| Compound | Space group | Case | Method | Remark | Result |
|---|---|---|---|---|---|
| P63mc GaN containing 1.2×10²¹ cm⁻³ of Hf_Ga substitutional defects (2.78% of Ga sites) | - | periodic array of neutral dopants, at the undoped r2SCAN lattice, no spin-orbit coupling | HSE06 on r2SCAN geometries | not checked against measurements | ΔE<sub>VBM</sub> (doped minus undoped, host cores aligned) -0.078 eV; spectral weight retained by the valence band edge 92 %; Hf character of the VBM 0.4 %; ΔE<sub>CBM</sub> (doped minus undoped, host cores aligned) -0.132 eV; Bloch spectral weight of the CB edge 99 %; CBM weight on Hf 0.7 % |
| reaction Zr(CH3)2Cp2* → Zr(CH2)(CH3)Cp2* + H* on Si-terminated ZrSi2(021) (axes c < a < b) | - | - | r2SCAN+rVV10//rev-vdW-DF2 | this method puts whole depositions too far uphill | ΔE<sub>r</sub> (each adsorbed species calculated separately) -0.93 eV |
| In-Ga-O in the amorphous phase (In:Ga at. ratio 1:5) | - | O atom (neighbours Ga at 1.85 Å (which has 5 O), Ga at 1.86 Å (3 O), Ga at 1.88 Å (5 O); 2.91 Å from the defect) at interstitial H (charge -1; as H on metal; nearest metals Ga at 1.5 Å, Ga at 2.2 Å, Ga at 2.6 Å, Ga at 3.2 Å and Ga at 3.3 Å) | LAK on r2SCAN geometries | such values missed their lab check; a learned potential made the glass; usually not the lowest form at this charge | C_Q(¹⁷O) 4.98 MHz; asymmetry η<sub>Q</sub> of the quadrupole coupling tensor 0.10 |
| Cl substituting for Cu at the Σ5 (310)[001] symmetric tilt grain boundary in θ-CuAl2 | - | 1.1 solute atoms per nm² | LAK + Landauer transport | the same calculation in r2SCAN missed its lab check on pure metals' clean boundaries; may include another fault beside the boundary; may not be converged | segregation-induced change in GB specific resistance 0.252 fΩ m²; RA product 0.776 fΩ m²; electron reflection coefficient R (mean) 41.4 %; Landauer G/A 0.5331 ×10¹⁵ S/m² |
| β-Si<sub>3</sub>N<sub>4</sub> | P6<sub>3</sub>/m | Mg incorporated on the Si sublattice adjacent to B incorporated on the Si sublattice, charge -2, spin 1/2, about Cs symmetry, nucleus: N with 1 B at 1.60 Å and 2 Si at 1.72 to 1.73 Å, 2.52 Å from the atom with the most spin, mean of 2 alike | DD-PBE0 on HSE06 geometries | - | isotropic hyperfine parameter A<sub>iso</sub> of ¹⁴N 7.51 MHz; dipolar hyperfine coupling T of ¹⁴N (A∥ = A<sub>iso</sub> + 2T) 2.13 MHz; ¹⁴N nuclear quadrupole coupling constant -2.56 MHz; spin density integrated over the atom's Voronoi cell 0.035 electrons |
| reaction Co(tmeda)(C2H4)* → Co(tmeda)* + C2H4* on Co(0001) | - | tmeda: tetramethylethylenediamine | harmonic transition-state theory on optB88-vdW//rev-vdW-DF2 | the same calculation in rev-vdW-DF2 missed its lab check on barriers | log10 of the rate constant of the forward reaction in s⁻¹ at 200 °C 12.2; log10 of the rate constant of the forward reaction in s⁻¹ at 300 °C 12.3; log10 of the rate constant of the forward reaction in s⁻¹ at 400 °C 12.3; log₁₀(k_−1/s⁻¹), reverse step, per site with θ = 1 for each reacting adsorbate, T = 300 °C 6.9 |
| amorphous TiSi<sub>2</sub>O<sub>6</sub> network | - | one Cl2 molecule, at one cell's bottleneck, in a ring of 1 Ti, 5 Si and 6 O atoms, centred 1.86 Å from the nearest atom of the undisturbed glass, closest contact Cl to O 2.69 Å | r2SCAN on r2SCAN+rVV10 geometries | not checked against measurements; a learned potential made the glass; for the intact gas, which may also react with the glass | E<sub>a</sub> for permeation (highest transition state on the easiest route through the glass vs. the free gas) 2.45 eV; diffusion barrier (highest point on the lowest-barrier path through the glass, relative to the lowest-energy site) 2.43 eV |
| unsupported 6-cation-layer Hf<sub>0.5</sub>Zr<sub>0.5</sub>O<sub>2</sub> (101) slab cleaved from the tetragonal P42/nmc phase | - | indexed on a 3.6 × 3.6 × 5.2 Å cell, Hf and Zr in alternate planes, 1×2 cell, bare, doped with 1 Si for Hf per 90 Å² cell, dopants in the outermost cation layer at the face with the lower vacuum level before doping | LDA on r2SCAN+rVV10 geometries | the same calculation in r2SCAN+rVV10 missed its lab check | dopant segregation energy referenced to the film's central layers (negative when segregation is favoured) 0.044 eV per Si |
| gas-phase ligand exchange Ta(N(CH3)2)5 + AlH(CH3)2 → TaH(N(CH3)2)4 + Al(N(CH3)2)(CH3)2 | - | - | r2SCAN-D4//ωB97X-D3(BJ) | not checked against measurements | H(TS) − ΣH(isolated starting reactants) at 298 K for step 2 of 2 on the singlet path -118.0 kJ/mol |
| isolated titanium adatom on the (111) surface of iridium subjected to 1.5% tensile biaxial strain | - | - | RPBE | the same calculation in r2SCAN+rVV10 missed its lab check on metal adatoms | adsorption energy relative to the free atom (negative = bound) -6.249 eV |
| SiH<sub>4</sub>* dissociation to SiH<sub>3</sub>* and H* on the Ni/Si-terminated NiSi(111) surface at a preadsorbed CH<sub>2</sub>CHCH<sub>2</sub> coverage of 1.7 nm⁻² | - | 1.16 nm² cell | RPBE//rev-vdW-DF2 | - | E<sub>a</sub> of the reverse step, with the products adsorbed apart as the reference 1.38 eV; TS energy vs. gas-phase reactant 0.38 eV |
| SiH<sub>3</sub>CH<sub>3</sub>* dissociation into SiH<sub>2</sub>CH<sub>3</sub>* and H* on the Si-terminated (112) surface of tetragonal WSi<sub>2</sub> with 12.9 preadsorbed O atoms per nm² | - | 1.24 nm² cell | harmonic transition-state theory on r2SCAN+rVV10//rev-vdW-DF2 | the same calculation in rev-vdW-DF2 missed its lab check on clean surfaces' barriers; the surface itself rearranges; may include a further rebuilding of the surface | log10 of the rate constant of the forward reaction in s⁻¹ at 200 °C -1.6; log10 of the rate constant of the forward reaction in s⁻¹ at 300 °C 0.8; log10 of the rate constant of the forward reaction in s⁻¹ at 400 °C 2.5; log₁₀(k_−1/s⁻¹), reverse step, per site with θ = 1 for each reacting adsorbate, T = 300 °C -0.8; log10 of the reactive uptake coefficient at 300 °C, excluding site blocking by the layer -9.8 |
| diamond cubic Si | Fd-3m | C interstitial, net spin 0 μB at charge 0 and 1 μB at charge -1 | HSE06 | such values missed their lab check | PL band width W(0 K) for hole capture by the -1 state 0.15 eV |
| bare h-La<sub>2</sub>O<sub>3</sub>(0001) | - | Si atom (in Cl4Si2; bonded to 2 Cl and Si, and to O of the surface; one of 2 alike) of reacted Si2Cl6 (split into Cl4Si2 (on La and O) and 2 × Cl (on La)), coverage 0.83 per nm² | r2SCAN ΔSCF on r2SCAN+rVV10 geometries | its lab check passed, but had no case like this; other products may be lower; a little less sure, as it converged slowly | Si 2p3/2 binding energy (referenced to the vacuum level of the adsorbate-free surface, calibrated to one measured line) 106.69 eV |
| N on O's site near the interface of amorphous SiO2 on amorphous InGaZnO4 | - | 0.3 Å into the amorphous SiO2 from interface 1, at a site bonded to 1 In + 1 Si + 1 Zn | HSE06 | one site in one model; includes a wider rearrangement of the stack; not converged with the cell's size; an unsure charge correction; its depth differs with its charge; this method missed its lab check | ε(+5/+1) − E<sub>VBM</sub>, a-InGaZnO<sub>4</sub> 1.81 eV; depth of the (+5/+1) defect level below the conduction band edge of amorphous InGaZnO<sub>4</sub> 0.82 eV; ε(+5/+1) − E<sub>VBM</sub>, a-SiO<sub>2</sub> 2.21 eV; depth of the (+5/+1) defect level below the conduction band edge of amorphous SiO<sub>2</sub> 5.27 eV |
| CH<sub>2</sub>OH on Rh(111) with 1.3 hfac nm⁻² preadsorbed | - | 1.57 nm² cell, hfac: hexafluoroacetylacetonate | rev-vdW-DF2 | this method missed its lab check on clean surfaces; the clean surface's cell may differ in width | adsorption energy penalty vs. the clean surface (positive = weaker binding) -0.35 eV |
| monoclinic (P21/c) HfO2 with Ba on 3.12% of the cation sites and Ta on 6.25% of the cation sites | - | stress-free, one quasi-random Hf29Ta2BaO64 cell | LDA | not checked against measurements | shortest pseudocubic lattice parameter 5.064 Å; intermediate pseudocubic lattice constant 5.159 Å; maximum pseudocubic lattice parameter 5.213 Å |
| Cu(CF<sub>2</sub>C(O)CHC(CF<sub>3</sub>)O)* → Cu* + CF<sub>2</sub>C(O)CHC(CF<sub>3</sub>)O* at the Al/Cu-terminated η2-CuAl(001) surface, with axes labelled so that b < c < a | - | - | harmonic transition-state theory on r2SCAN+rVV10//rev-vdW-DF2 | the same calculation in rev-vdW-DF2 missed its lab check on barriers; DFT didn't follow the whole path | log10 of the rate constant of the forward reaction in s⁻¹ at 200 °C 3.9; log10 of the rate constant of the forward reaction in s⁻¹ at 300 °C 5.5; log10 of the rate constant of the forward reaction in s⁻¹ at 400 °C 6.6; log₁₀(k_−1/s⁻¹), reverse step, per site with θ = 1 for each reacting adsorbate, T = 300 °C 5.6 |
| hexagonal HfB<sub>2</sub> | P6/mmm | F interstitial, most stable site, F next to 3 Hf and 8 B, F taken from F2 gas | RPBE on rescaled r2SCAN geometries | not checked against measurements | heat of solution without zero-point correction 3.61 eV; dissolution energy with r2SCAN zero-point correction 3.67 eV |
| clean Mo(110) | - | band of the rock of CH3 bonded to Mo and Si (the lower in wavenumber of 2 such; 3 modes per cell) at the reacting site before the step F* + SiMe3* → SiMe3F (earlier: SiMe3F dissociates at its bond to F), 1.1 nm² cell | r2SCAN+rVV10 | such values missed their lab check in r2SCAN+rVV10 | lowest harmonic normal-mode frequency within the band 706 1/cm; max. harmonic freq. in the band 765 1/cm |
| α-cristobalite SiO2(101) with 4.9 single silanols per nm² | - | etch step (*NH)2(*O)SiF + HF(g) + H2O(g) → (*NH)2SiF2 + *OH + H2O(g) (HF breaking the Si-O back bond, with H2O as the proton's relay; NH in place of two of the site's O neighbours), 1.63 nm² cell | rev-vdW-DF2//r2SCAN+rVV10 | not checked against measurements | ΔE<sub>ads</sub> of the co-adsorbed reactant pair (negative if favorable) -1.24 eV; relative energy of the separated products (separated reactants = 0) -0.04 eV; reaction energy ΔE at the most favourable site found (isolated reactants to isolated products) -0.17 eV; reaction energy before product desorption (relative to isolated reactants) -0.74 eV; E<sub>des</sub> of the gaseous product 0.71 eV |
| fluorine-terminated m-HfO<sub>2</sub>(-111) with a F surface density of 18.3 nm⁻² | - | ligand transfer F* + CH3COOH → CH3COO* + HF, which hands CH3COO to a top Hf atom (originally bonded to 5 F and 3 O), 1.31 nm² cell | r2SCAN+rVV10 | the starting site has a lower form; the surface is metastable, as it has a lower form | ΔZPE_ads (before reaction) 0.07 eV |
| hydroxylated w-ZnO(0001) with a bridging OH coverage of 5.6 nm⁻² | - | surface O atom (bonded to H and 2 Zn; accepting an H bond from O; 0.1 Å above the adsorbate-free surface's top heavy atom) beside the adsorbed product of the step O-H* + Ta(NMe2)5 → O-Ta(NMe2)4* + HNMe2, coverage 0.92 per nm² | HSE06 ΔSCF on r2SCAN+rVV10 geometries | its lab check passed, but had no case like this; the slab has an unscreened polarization field; the slab's own field lowers the top's lines by roughly 0.2 eV against the substrate's; the product may have lower forms | O 1s binding energy (referenced to the vacuum level of the adsorbate-free surface, calibrated to one measured line) 534.31 eV; ΔBE(O 1s) vs. the substrate peak 1.20 eV |
| GaAs(110) surface with every topmost Ga capped by one OH and every topmost As by one H | - | Si atom (in SiH3; bonded to 3 H, and to O of the surface) of the adsorbed product of the step O-H* + SiH3(NiPr2) → O-SiH3* + HNiPr2, coverage 0.74 per nm² | PBEsol ΔSCF on r2SCAN+rVV10 geometries | its lab check passed, but had no case like this; the surface is metastable, as it has a lower form; the product may have lower forms | Si 2p3/2 binding energy (referenced to the vacuum level of the adsorbate-free surface, calibrated to one measured line) 105.71 eV |
| reaction Al(CH<sub>3</sub>)<sub>3</sub>* + ZrBr<sub>4</sub>* → Al(CH<sub>3</sub>)<sub>3</sub>Br* + ZrBr<sub>3</sub>* on Al-terminated D023-ZrAl<sub>3</sub>(110) | - | - | RPBE//rev-vdW-DF2 | this method puts whole depositions too far uphill | ΔE<sub>r</sub> (each adsorbed species calculated separately) 0.61 eV |
| diffusion of the interstitial H along the coincidence interface of tetragonal MoSi2(110) with Ru(0001) | - | matched at 7:19 surface cells, rotated by 4.2°, Ru strained by 1.6% and 1.3% | RPBE | the same calculation in r2SCAN missed its lab check; an idealized interface | energy of the defect at the boundary minus that of the same defect in bulk MoSi<sub>2</sub> -0.91 eV |
| HfZrO<sub>4</sub> | Pc | N incorporated on the O sublattice adjacent to Al incorporated on the Hf sublattice, polar orthorhombic phase, Hf and Zr in alternate (001) planes, charge +1, spin 1/2, on the O site with 2 Hf and 1 Zr at a mean 2.11 Å, about C1 symmetry, nucleus: O with 2 Zr at 2.03 to 2.15 Å and 1 Hf at 2.09 Å, 2.61 Å from the atom with the most spin | r2SCAN on HSE06 geometries | - | C<sub>Q</sub>(¹⁷O) 1.52 MHz; spin density integrated over the atom's Voronoi cell 0.032 electrons |
| In-Zn-O in the amorphous phase (In:Zn at. ratio 1:5) | - | Zn atom (bonded to 3 O and 1 H; to 4 O without the defect; 1.67 Å from the defect) at interstitial H (charge -1; as H on metal; nearest metals Zn at 1.6 Å, Zn at 1.7 Å, Zn at 2.9 Å, Zn at 3.2 Å and Zn at 3.2 Å) | r2SCAN | such values missed their lab check; a learned potential made the glass; usually not the lowest form at this charge; includes a lasting rearrangement of the glass | ⁶⁷Zn C_Q -14.7 MHz; asymmetry η<sub>Q</sub> of the quadrupole coupling tensor 0.64 |
| ZrO<sub>2</sub> with the monoclinic P21/c structure, Sc acceptors on 12.5% of the cation sublattice, O-site vacancies (3.12%) providing charge compensation | - | clamped to the polar phase's (001) plane at -2% biaxial strain, in its own lowest orientation, one quasi-random Zr28Sc4O62 cell | r2SCAN+rVV10 | - | monoclinic cell angle 97.9 degrees; volume per cation 33.90 Å^3; average in-plane stress (positive = tensile, negative = compressive) -10.0 GPa |
| gaseous RhHCl3F | - | - | r2SCAN-D4//ωB97X-D3(BJ) | the singlet is spin-contaminated, so the true gap may be twice this; a species has a lower, rearranged form | ΔE<sub>ST</sub> (singlet minus triplet) 5.6 kJ/mol |
| hexagonal GaN | - | Mn incorporated on the Ga sublattice adjacent to In incorporated on the Ga sublattice, charge +2, spin 1, about C1 symmetry, nucleus: Ga with 4 N at 1.92 to 2.04 Å, 3.19 Å from the atom with the most spin | r2SCAN on HSE06 geometries | the isotropic part lacks core polarization; in a test radical the isotropic part was over 25% off the all-electron value | A<sub>iso</sub>(⁶⁹Ga) 27.6 MHz; axial hyperfine coupling constant b of ⁶⁹Ga (with A∥ = a + 2b) 2.03 MHz |
| rutile TiO2 with 1 W for Ti and 2 N for O in 16 formula units | - | lowest arrangement found, stress-free, space group Fmm2, the ideal rutile cell's axes a ≤ b, single domain at 0 K and fixed strain | r2SCAN+rVV10 with PBEsol's Born charges and ε∞ | this method missed its lab check; the cell is polar, so this may be a frozen ferroelectric's response; undoped rutile TiO2 comes out much too soft | ε<sub>r</sub> along b between E = −1 and +1 MV/cm 210; change in polarization along b on applying 1 MV/cm 18.51 μC/cm²; W<sub>st</sub> (1 MV/cm, E ∥ b) 7.32 J/cm³ |